Relaxed structures from a DFT study of Cd on Ga's site at the Ga core of the 30° Shockley partial in GaSb (F-43m)

They can include metastable forms and reference structures, such as a clean host or a free molecule. Learned potentials proposed many of the starting structures, and made any amorphous part.

The defect in the dipole's cell (CdGa287Sb288, charge -1), relaxed in r2SCAN:
576
Lattice="23.1983 -21.2788 1.0439 21.9976 21.2788 -0.9209 0 0 17.3492" pbc="T T T"
Sb 13.518 10.172 -0.38
Ga 31.072 11.069 -0.314
Sb 18.606 6.632 -0.185
Sb 26.128 6.624 -0.152
Ga 28.618 7.514 -0.206
Sb 21.086 10.166 -0.172
Sb 28.589 10.163 -0.22
Ga 16.042 11.045 -0.242
Ga 23.59 11.047 -0.165
Sb 16.074 13.71 -0.223
Ga 26.091 14.59 -0.166
Sb 23.707 3.083 -0.057
Ga 18.675 3.979 -0.103
Ga 26.195 3.971 -0.081
Ga 21.112 7.511 -0.15
Sb 23.592 13.703 -0.137
Ga 18.593 14.594 -0.148
Sb 26.12 17.245 -0.091
Sb 18.66 17.253 -0.068
Ga 21.18 18.154 -0.037
Sb 21.345 -0.452 0.087
Ga 16.464 0.448 0.08
Ga 23.834 0.431 0.07
Sb 19.004 -3.986 0.237
Ga 21.498 -3.102 0.204
Sb 14.021 -0.485 0.174
Ga 14.039 -3.143 0.319
Ga 29.043 -3.115 0.29
Sb 31.684 -7.522 0.441
Ga 11.608 -6.82 0.502
Sb 11.626 -4.209 0.513
Sb 34.217 -3.906 0.467
Sb 9.078 -7.58 0.637
Ga 34.204 -6.588 0.555
Ga 6.607 -3.129 0.77
Ga 36.762 -3.037 0.915
Sb 6.648 -0.455 0.924
Ga 4.213 0.479 1.025
Sb 44.597 -0.459 1.156
Ga 42.124 0.45 1.211
Sb 36.915 -0.376 1.322
Sb 4.559 3.117 1.276
Ga 7.115 3.98 1.349
Sb 7.179 6.641 1.467
Ga 37.311 4.06 1.594
Sb 37.352 6.7 1.644
Ga 9.717 7.492 1.691
Sb 12.366 3.037 1.843
Sb 34.821 3.242 1.826
Ga 32.334 7.617 1.833
Sb 32.33 10.243 1.844
Ga 12.255 11.086 1.763
Sb 14.811 6.627 1.875
Sb 17.314 10.167 1.937
Sb 10.364 -0.671 2.011
Ga 14.867 3.968 1.977
Ga 29.935 3.992 2.028
Sb 22.373 6.624 2.028
Sb 29.877 6.648 1.956
Ga 17.327 7.509 1.968
Ga 24.872 7.506 2.018
Sb 24.84 10.159 2
Ga 19.826 11.05 1.995
Ga 27.336 11.043 1.958
Sb 19.844 13.708 2.022
Sb 27.33 13.692 1.984
Ga 22.351 14.595 2.043
Sb 19.947 3.089 2.089
Sb 27.455 3.091 2.093
Ga 22.444 3.971 2.102
Sb 22.405 17.252 2.123
Ga 24.91 18.151 2.106
Sb 32.496 -0.44 2.191
Ga 27.563 0.437 2.237
Ga 22.762 -17.265 2.321
Sb 25.092 -0.461 2.254
Sb 17.618 -0.449 2.308
Ga 12.737 0.437 2.29
Ga 20.106 0.442 2.263
Sb 20.259 -18.165 2.353
Sb 22.832 -14.611 2.414
Ga 25.344 -13.729 2.428
Ga 22.826 -6.645 2.445
Sb 22.763 -3.993 2.382
Ga 17.756 -3.1 2.408
Ga 25.262 -3.113 2.392
Ga 17.846 -13.702 2.481
Sb 17.851 -11.055 2.515
Sb 25.366 -11.072 2.464
Ga 20.35 -10.176 2.467
Ga 27.882 -10.196 2.515
Sb 20.325 -7.524 2.458
Sb 27.872 -7.536 2.496
Ga 15.315 -6.653 2.543
Sb 15.275 -4.004 2.496
Sb 30.342 -3.99 2.494
Ga 30.387 -6.65 2.582
Ga 10.335 -3.257 2.62
Ga 32.847 -3.063 2.558
Ga 34.798 0.718 2.631
Sb 32.942 -11.108 2.685
Ga 12.845 -10.202 2.663
Sb 12.833 -7.564 2.698
Sb 35.478 -7.513 2.752
Ga 7.823 -6.71 2.825
Sb 7.84 -4.07 2.884
Ga 38.008 -6.658 2.973
Sb 38.067 -3.994 3.048
Ga 8.101 0.456 2.987
Ga 40.613 -3.126 3.151
Sb 3.06 -0.461 3.2
Ga 0.592 0.456 3.252
Sb 40.886 -0.468 3.356
Ga 38.42 0.408 3.414
Sb 8.425 3.07 3.504
Sb 38.539 3.093 3.7
Ga 36.108 7.571 3.833
Ga 10.994 3.875 3.938
Sb 10.993 6.566 3.891
Ga 33.621 4.185 3.991
Sb 33.586 6.792 3.984
Ga 13.511 7.492 4.018
Sb 13.519 10.171 3.957
Ga 31.079 11.083 4.035
Ga 28.623 7.527 4.128
Sb 28.592 10.177 4.119
Ga 16.04 11.051 4.092
Sb 16.066 13.718 4.108
Sb 16.155 3.088 4.189
Sb 31.208 3.1 4.175
Ga 18.667 3.969 4.239
Sb 18.599 6.625 4.154
Sb 26.134 6.63 4.188
Ga 21.106 7.508 4.189
Sb 21.086 10.166 4.166
Ga 23.591 11.05 4.172
Sb 23.604 13.708 4.2
Ga 18.587 14.593 4.192
Ga 26.106 14.597 4.171
Sb 26.156 17.255 4.245
Sb 23.714 3.087 4.283
Ga 26.2 3.976 4.255
Sb 18.648 17.251 4.275
Ga 21.165 18.151 4.305
Sb 21.387 -0.453 4.427
Sb 28.81 -0.454 4.427
Ga 16.296 0.446 4.446
Ga 23.866 0.437 4.419
Ga 31.279 0.421 4.371
Sb 23.996 -18.162 4.479
Ga 19.022 -17.265 4.54
Ga 26.517 -17.265 4.498
Ga 21.508 -3.104 4.544
Sb 19.083 -14.609 4.627
Sb 26.595 -14.609 4.598
Ga 21.584 -13.721 4.592
Sb 21.598 -11.065 4.63
Ga 24.106 -10.185 4.63
Sb 24.088 -7.529 4.62
Ga 19.075 -6.642 4.631
Sb 19.018 -3.992 4.573
Sb 26.539 -3.999 4.579
Ga 29.043 -3.103 4.626
Sb 13.798 -0.48 4.565
Ga 29.121 -13.731 4.67
Sb 29.156 -11.067 4.695
Ga 16.605 -10.175 4.696
Sb 16.582 -7.53 4.694
Ga 26.598 -6.654 4.651
Ga 14.012 -3.122 4.662
Sb 14.118 -11.077 4.79
Ga 31.683 -10.186 4.827
Sb 31.698 -7.508 4.772
Sb 34.248 -3.884 4.779
Ga 11.543 -6.638 4.852
Ga 34.217 -6.572 4.88
Sb 11.522 -3.973 4.867
Sb 9.066 -7.556 4.984
Ga 6.667 -3.142 5.1
Ga 36.82 -3.091 5.224
Sb 6.915 -0.479 5.204
Ga 34.904 0.71 5.162
Ga 4.417 0.453 5.323
Sb 44.532 -0.46 5.515
Sb 37.202 -0.461 5.603
Ga 42.067 0.455 5.568
Sb 4.586 3.109 5.604
Ga 7.128 3.975 5.67
Sb 7.19 6.639 5.793
Ga 37.35 4.08 5.884
Sb 37.367 6.714 5.975
Ga 9.724 7.493 6.022
Sb 34.885 3.21 6.069
Ga 12.255 11.09 6.098
Sb 12.326 3.022 6.197
Sb 14.798 6.615 6.218
Ga 32.343 7.595 6.178
Sb 32.335 10.227 6.188
Ga 14.844 3.949 6.324
Ga 29.938 3.993 6.319
Sb 29.878 6.647 6.289
Ga 17.317 7.502 6.305
Sb 17.311 10.163 6.269
Sb 24.837 10.159 6.339
Ga 19.823 11.047 6.332
Ga 27.332 11.039 6.299
Sb 27.322 13.687 6.331
Sb 19.95 3.09 6.425
Sb 27.461 3.09 6.43
Ga 22.445 3.973 6.438
Sb 22.373 6.626 6.365
Ga 24.87 7.508 6.354
Sb 19.845 13.706 6.357
Ga 22.354 14.595 6.376
Ga 24.918 18.159 6.431
Sb 32.772 -0.369 6.46
Sb 22.412 17.253 6.453
Sb 17.64 -0.456 6.581
Sb 25.115 -0.456 6.611
Ga 20.116 0.442 6.565
Ga 27.597 0.438 6.591
Sb 20.254 -18.162 6.688
Ga 22.76 -17.261 6.66
Sb 22.771 -3.988 6.725
Ga 17.756 -3.106 6.732
Ga 25.272 -3.108 6.732
Sb 22.83 -14.606 6.751
Ga 17.861 -13.694 6.811
Ga 25.341 -13.717 6.766
Sb 25.371 -11.061 6.8
Ga 20.356 -10.17 6.807
Sb 20.329 -7.519 6.802
Sb 27.889 -7.52 6.831
Ga 22.831 -6.641 6.785
Sb 15.276 -4.012 6.815
Sb 30.38 -3.96 6.817
Ga 12.577 0.428 6.788
Sb 17.857 -11.048 6.854
Ga 27.889 -10.182 6.854
Ga 15.32 -6.66 6.867
Ga 30.409 -6.628 6.913
Ga 32.889 -3.013 6.863
Sb 32.944 -11.106 7.019
Ga 12.846 -10.211 6.956
Sb 12.836 -7.574 6.959
Sb 35.476 -7.508 7.086
Ga 10.304 -3.249 7.146
Ga 7.812 -6.713 7.178
Ga 38.009 -6.672 7.318
Sb 7.814 -4.077 7.262
Sb 38.07 -4.009 7.397
Ga 40.608 -3.126 7.5
Sb 3.106 -0.451 7.464
Ga 0.631 0.458 7.538
Ga 7.932 0.479 7.494
Sb 40.846 -0.462 7.735
Sb 10.29 -0.661 7.762
Ga 38.397 0.498 7.776
Sb 8.386 3.088 7.858
Sb 38.538 3.148 8.033
Sb 10.983 6.572 8.232
Ga 36.114 7.589 8.162
Ga 10.972 3.885 8.289
Ga 33.629 4.059 8.262
Sb 33.625 6.706 8.302
Sb 13.517 10.174 8.293
Ga 13.504 7.496 8.356
Ga 16.043 11.041 8.428
Ga 31.069 11.074 8.367
Sb 16.075 13.704 8.443
Sb 16.172 3.085 8.523
Sb 31.186 3.129 8.506
Sb 18.603 6.634 8.491
Sb 26.127 6.626 8.524
Ga 21.109 7.513 8.526
Ga 28.618 7.512 8.464
Sb 21.084 10.168 8.506
Sb 28.588 10.161 8.455
Ga 23.587 11.049 8.512
Sb 23.59 13.705 8.541
Ga 18.593 14.593 8.528
Ga 26.088 14.592 8.511
Ga 31.446 0.49 8.625
Sb 23.709 3.084 8.618
Ga 18.671 3.981 8.572
Ga 26.198 3.975 8.587
Sb 26.119 17.246 8.587
Sb 18.662 17.253 8.611
Ga 21.183 18.153 8.64
Sb 28.947 -0.447 8.736
Sb 24.004 -18.161 8.81
Ga 26.525 -17.266 8.825
Sb 14.016 -0.484 8.85
Sb 21.345 -0.451 8.767
Ga 16.457 0.449 8.756
Ga 23.834 0.433 8.752
Ga 19.041 -17.254 8.882
Sb 26.599 -14.609 8.925
Ga 21.59 -13.716 8.931
Sb 19.005 -3.986 8.912
Sb 26.566 -3.984 8.914
Ga 21.498 -3.102 8.88
Sb 19.087 -14.6 8.965
Ga 29.127 -13.741 9.001
Sb 21.607 -11.061 8.968
Sb 29.157 -11.073 9.03
Ga 16.597 -10.175 9.033
Ga 24.114 -10.179 8.969
Sb 16.568 -7.528 9.034
Sb 24.102 -7.522 8.956
Ga 19.063 -6.638 8.969
Ga 26.614 -6.643 8.986
Ga 14.037 -3.142 8.994
Ga 29.081 -3.101 8.957
Sb 14.096 -11.046 9.125
Sb 31.694 -7.51 9.109
Sb 34.226 -3.895 9.11
Ga 31.681 -10.189 9.163
Ga 11.606 -6.819 9.178
Ga 34.213 -6.585 9.221
Sb 11.624 -4.208 9.188
Sb 9.076 -7.576 9.317
Ga 6.605 -3.126 9.448
Ga 36.781 -3.131 9.562
Sb 6.645 -0.453 9.604
Ga 4.209 0.48 9.707
Sb 44.608 -0.46 9.835
Sb 37.116 -0.465 9.901
Ga 42.141 0.455 9.889
Sb 4.557 3.118 9.951
Ga 7.113 3.98 10.024
Sb 7.177 6.641 10.141
Ga 37.377 4.093 10.244
Sb 37.366 6.725 10.31
Ga 9.715 7.492 10.365
Ga 12.252 11.085 10.437
Ga 34.874 0.718 10.455
Sb 12.364 3.038 10.519
Sb 34.867 3.311 10.484
Sb 14.809 6.629 10.55
Ga 32.355 7.579 10.48
Sb 32.339 10.215 10.506
Sb 29.885 6.645 10.624
Ga 17.324 7.512 10.645
Sb 17.311 10.172 10.614
Ga 27.335 11.042 10.632
Sb 10.362 -0.67 10.689
Ga 14.864 3.97 10.653
Ga 29.935 3.992 10.687
Sb 22.371 6.626 10.703
Ga 24.869 7.508 10.693
Sb 24.839 10.16 10.675
Ga 19.823 11.051 10.672
Sb 19.839 13.71 10.701
Sb 27.329 13.691 10.659
Ga 22.348 14.596 10.721
Sb 19.945 3.09 10.763
Sb 27.46 3.087 10.759
Ga 22.442 3.973 10.773
Sb 22.402 17.253 10.804
Ga 24.907 18.152 10.784
Sb 25.139 -0.456 10.908
Sb 32.602 -0.448 10.929
Ga 20.098 0.442 10.935
Ga 27.631 0.435 10.875
Sb 20.264 -18.16 11.029
Ga 22.768 -17.262 10.998
Sb 17.612 -0.45 10.981
Ga 12.734 0.438 10.966
Sb 22.836 -14.607 11.088
Ga 25.348 -13.724 11.102
Sb 25.372 -11.066 11.138
Ga 20.357 -10.17 11.14
Sb 20.332 -7.519 11.131
Ga 22.834 -6.64 11.116
Sb 22.774 -3.987 11.053
Ga 17.753 -3.101 11.081
Ga 25.276 -3.108 11.06
Ga 17.865 -13.692 11.152
Sb 17.857 -11.047 11.188
Ga 27.889 -10.189 11.19
Sb 27.885 -7.527 11.169
Ga 15.315 -6.657 11.216
Sb 15.273 -4.007 11.169
Sb 30.375 -3.978 11.168
Ga 12.847 -10.209 11.331
Ga 30.405 -6.644 11.258
Ga 10.335 -3.256 11.296
Ga 32.908 -3.101 11.252
Sb 32.94 -11.108 11.357
Sb 12.833 -7.57 11.369
Sb 35.472 -7.513 11.428
Ga 7.822 -6.708 11.502
Ga 38.01 -6.687 11.645
Sb 7.84 -4.069 11.561
Sb 38.072 -4.028 11.723
Ga 8.1 0.457 11.665
Ga 40.604 -3.125 11.826
Sb 3.051 -0.461 11.883
Ga 0.581 0.456 11.94
Sb 40.859 -0.457 12.017
Ga 38.413 0.495 12.097
Sb 8.424 3.07 12.178
Sb 38.531 3.151 12.397
Ga 36.118 7.567 12.512
Ga 10.993 3.876 12.615
Sb 10.992 6.567 12.565
Sb 33.6 6.762 12.642
Sb 13.517 10.173 12.632
Ga 33.585 4.143 12.693
Ga 13.51 7.494 12.693
Ga 31.087 11.066 12.698
Sb 18.598 6.626 12.829
Ga 28.627 7.523 12.799
Sb 21.085 10.166 12.842
Sb 28.595 10.173 12.789
Ga 16.037 11.055 12.772
Ga 23.59 11.05 12.848
Sb 16.059 13.722 12.796
Ga 26.105 14.597 12.846
Sb 16.154 3.088 12.863
Sb 23.714 3.086 12.949
Sb 31.174 3.111 12.864
Ga 18.666 3.97 12.913
Ga 26.201 3.974 12.923
Sb 26.137 6.628 12.857
Ga 21.105 7.509 12.864
Sb 23.603 13.708 12.876
Ga 18.579 14.6 12.869
Sb 26.157 17.254 12.92
Sb 18.636 17.26 12.956
Ga 21.155 18.154 12.983
Sb 21.394 -0.453 13.087
Sb 28.845 -0.464 13.081
Ga 16.294 0.445 13.121
Ga 23.877 0.436 13.066
Ga 31.311 0.46 13.097
Sb 23.993 -18.163 13.158
Ga 19.035 -17.256 13.222
Ga 26.514 -17.266 13.175
Sb 19.019 -3.992 13.245
Sb 26.546 -3.997 13.25
Ga 21.51 -3.104 13.213
Sb 13.798 -0.481 13.24
Sb 19.087 -14.6 13.306
Sb 26.592 -14.611 13.273
Ga 21.589 -13.718 13.267
Ga 29.118 -13.735 13.345
Sb 21.601 -11.062 13.305
Ga 24.109 -10.184 13.304
Sb 24.09 -7.528 13.292
Ga 26.601 -6.655 13.323
Ga 19.076 -6.642 13.303
Ga 14.012 -3.124 13.336
Ga 29.057 -3.118 13.302
Sb 29.153 -11.072 13.371
Ga 16.605 -10.177 13.37
Sb 16.582 -7.531 13.367
Sb 14.116 -11.08 13.462
Ga 31.681 -10.194 13.502
Sb 31.692 -7.518 13.453
Ga 11.544 -6.644 13.525
Sb 11.523 -3.977 13.541
Sb 34.247 -3.903 13.495
Ga 34.213 -6.588 13.568
Sb 9.07 -7.568 13.653
Ga 6.667 -3.141 13.776
Ga 36.833 -3.134 13.9
Sb 6.914 -0.478 13.881
Ga 4.416 0.452 14
Sb 37.224 -0.518 14.206
Sb 44.494 -0.456 14.196
Ga 42.012 0.452 14.266
Sb 4.586 3.108 14.279
Ga 7.128 3.974 14.345
Sb 7.189 6.638 14.468
Ga 37.349 4.132 14.604
Sb 37.381 6.754 14.666
Ga 9.723 7.491 14.698
Cd 34.863 0.662 14.781
Sb 34.862 3.374 14.824
Ga 12.253 11.084 14.776
Sb 12.328 3.021 14.871
Sb 14.799 6.615 14.892
Ga 32.353 7.576 14.852
Sb 17.31 10.165 14.948
Sb 32.338 10.212 14.853
Ga 14.845 3.949 14.999
Ga 29.917 4.001 15.031
Sb 22.375 6.624 15.037
Sb 29.877 6.651 14.964
Ga 17.317 7.503 14.982
Ga 24.873 7.504 15.026
Sb 24.839 10.157 15.011
Ga 19.822 11.048 15.006
Ga 27.335 11.036 14.971
Sb 19.843 13.708 15.029
Sb 27.324 13.685 15.003
Sb 19.952 3.089 15.097
Sb 27.447 3.087 15.101
Ga 22.448 3.971 15.109
Ga 22.352 14.596 15.05
Sb 22.41 17.254 15.126
Ga 24.916 18.159 15.104
Ga 20.124 0.441 15.231
Ga 27.581 0.433 15.239
Ga 22.751 -17.268 15.339
Sb 17.645 -0.456 15.251
Sb 25.102 -0.46 15.262
Sb 32.492 -0.51 15.292
Sb 20.241 -18.166 15.375
Sb 22.821 -14.614 15.428
Ga 25.332 -13.728 15.442
Sb 22.768 -3.988 15.395
Ga 17.757 -3.106 15.405
Ga 25.268 -3.111 15.401
Ga 17.874 -13.673 15.494
Sb 25.358 -11.074 15.476
Sb 17.863 -11.033 15.532
Ga 20.361 -10.163 15.482
Ga 27.875 -10.206 15.53
Sb 20.33 -7.514 15.475
Sb 27.862 -7.55 15.508
Ga 15.321 -6.662 15.541
Ga 22.832 -6.64 15.458
Sb 15.278 -4.013 15.489
Sb 30.329 -4.026 15.508
Ga 12.58 0.428 15.463
Ga 12.847 -10.216 15.633
Sb 12.837 -7.578 15.633
Ga 30.376 -6.678 15.596
Ga 32.833 -3.123 15.588
Sb 32.941 -11.11 15.696
Sb 35.471 -7.516 15.772
Ga 7.816 -6.719 15.846
Ga 10.306 -3.251 15.819
Sb 7.817 -4.082 15.933
Ga 37.998 -6.663 16.009
Sb 38.046 -4 16.109
Sb 3.097 -0.451 16.136
Ga 40.585 -3.12 16.182
Ga 0.62 0.457 16.209
Ga 7.936 0.48 16.167
Sb 10.293 -0.663 16.434
Sb 40.768 -0.454 16.437
Ga 38.277 0.465 16.502
Sb 8.388 3.088 16.532
Sb 38.507 3.13 16.731
Sb 10.984 6.572 16.907
Ga 36.101 7.593 16.858
Ga 10.974 3.885 16.963
Ga 33.6 4.113 17.022
Sb 33.598 6.745 17.019
Ga 13.505 7.495 17.031
Sb 16.175 3.084 17.197
Sb 31.167 3.122 17.192
Sb 28.805 -0.463 17.437
Ga 31.251 0.47 17.375
Sb 24.001 -18.164 17.486
Ga 26.523 -17.269 17.5
Ga 19.011 -17.266 17.565
Sb 19.077 -14.608 17.647
Sb 26.596 -14.614 17.601
Ga 21.58 -13.724 17.609
Sb 21.598 -11.069 17.644
Ga 24.105 -10.189 17.645
Sb 24.087 -7.533 17.632
Ga 19.063 -6.637 17.644
Sb 26.536 -4.001 17.591
Ga 29.124 -13.746 17.677
Sb 29.153 -11.08 17.707
Ga 16.595 -10.172 17.712
Sb 16.568 -7.525 17.71
Ga 26.596 -6.657 17.663
Sb 14.094 -11.042 17.808
Ga 31.678 -10.197 17.84
